DFT results

Ge2ZrTiO6 (space group Pm), on the lattice of Ge2HfZrO6
functional: HSE
mean NN distance: 1.928 Å
mean bond length between the Ti site and its 6 nearest neighbours: 2.063 Å

CuZn₇ (space group #69), -4.5% (010) biaxial strain, out-of-plane dimension fixed
functional: r²SCAN
mean NN distance: 2.489 Å
shortest Zn–neighbor distance in the first coordination shell: 2.488 Å
distance from zinc to the furthest atom in its first coordination sphere: 2.713 Å

Au₂Ta (space group #65), cell parameters taken from TaRh₂
functional: r²SCAN
mean NN distance: 2.729 Å
mean bond length between the Au site and its 12 nearest neighbours: 2.769 Å

Cr₂W₄NbZrN₄ (space group #107), uniaxial strain ∥ [001]: +2.4%, transverse dimensions constant
functional: r²SCAN
mean NN distance: 2.136 Å
shortest Cr–neighbor distance in the first coordination shell: 1.966 Å
distance from chromium to the furthest atom in its first coordination sphere: 2.007 Å

ordered In₀.₇₅Al₀.₂₅P₀.₇₅As₀.₂₅ (space group #156), -2.25% (0001) biaxial strain, out-of-plane dimension fixed
functional: HSE
mean NN distance: 2.461 Å
shortest Al–neighbor distance in the first coordination shell: 2.351 Å
distance from aluminum to the furthest atom in its first coordination sphere: 2.427 Å

full-Heusler GaCo₂Zr (space group #225), +2% (001) biaxial strain, out-of-plane dimension fixed
functional: GGA-PBEsol
mean NN distance: 2.623 Å
shortest Co–neighbor distance in the first coordination shell: 2.623 Å
distance from cobalt to the furthest atom in its first coordination sphere: 2.623 Å

SrAuAs (space group P63/mmc), on the lattice of SrAuP
functional: r²SCAN
mean NN distance: 2.768 Å
mean bond length between the As site and its 3 nearest neighbours: 2.508 Å

Al₂AgS₄ (space group #111), +1.5% (001) biaxial strain, out-of-plane dimension fixed
functional: r²SCAN
mean NN distance: 2.310 Å
shortest Ag–neighbor distance in the first coordination shell: 2.525 Å
distance from silver to the furthest atom in its first coordination sphere: 2.525 Å

orthorhombic RhGe, +2.25% [010]/[001] shear strain
functional: r²SCAN
mean NN distance: 2.475 Å
shortest Rh–neighbor distance in the first coordination shell: 2.475 Å
distance from rhodium to the furthest atom in its first coordination sphere: 2.557 Å

CoNi₇ (space group #166), cell parameters taken from Fe₇Co
functional: GGA-PBEsol
mean NN distance: 2.418 Å
mean bond length between the Ni site and its 8 nearest neighbours: 2.421 Å

C₁₂H₄F₄Cl₂Se₂ (space group #2), uniaxial strain ∥ [010]: -1.5%, transverse dimensions constant
functional: HSE06+D3
mean NN distance: 1.335 Å
shortest C–neighbor distance in the first coordination shell: 1.082 Å
distance from carbon to the furthest atom in its first coordination sphere: 1.391 Å

Au₂Zr₂C (space group #166), cell parameters taken from Ti₂Au₂C
functional: r²SCAN
mean NN distance: 2.415 Å
mean bond length between the Zr site and its 3 nearest neighbours: 2.194 Å

GeP₂O₆F₂ (space group #147), cell parameters taken from SnP₂O₆F₂
functional: r2SCAN+D3(BJ)
mean NN distance: 1.552 Å
mean bond length between the Ge site and its 6 nearest neighbours: 1.877 Å

In₅AgCu₃ (space group #119), +4.5% [001]/[100] shear strain
functional: r²SCAN
mean NN distance: 2.660 Å
shortest Ag–neighbor distance in the first coordination shell: 2.658 Å
distance from silver to the furthest atom in its first coordination sphere: 3.212 Å

CuAgSe₆ (space group #12), +2% (100) biaxial strain, out-of-plane dimension fixed
functional: r2SCAN+rVV10
mean NN distance: 2.386 Å
shortest Ag–neighbor distance in the first coordination shell: 2.636 Å
distance from silver to the furthest atom in its first coordination sphere: 2.636 Å

KHCl₂ (space group #166), cell parameters taken from KHBr₂
functional: HSE
mean NN distance: 2.028 Å
average distance from the Cl site to its first coordination shell: 1.566 Å